Calculated properties

## gas-phase ligand exchange Cu(iPr-amd) + Zn(C2H5)2 → Cu(C2H5) + Zn(iPr-amd)(C2H5), iPr-amd: N,N'-diisopropylacetamidinate
ωB97X-D3(BJ) results
length of the new copper–carbon bond in the first reaction product: 1.92 Å
Mayer bond order (MBO) of the newly formed Cu–C bond in the first product: 1.09
net atomic charge of Cu in the first product by Hirshfeld partitioning: 0.26 e
length of the newly formed Zn–N bond in the second product: 2.03 Å
second-product Mayer bond order for the newly created Zn–N bond: 0.99
net charge on Zn in the second product from Hirshfeld population analysis: 0.48 e